Simulation summary

Q: What does GGA-PBE give for a two-dimensional crystal of MoReSe<sub>4</sub> in Cm, no. 8 (2 monolayers)?
A: The D(E) averaged from about 0.2 eV below to about 0.2 eV above E<sub>F</sub> is 0.423 states/eV per atom.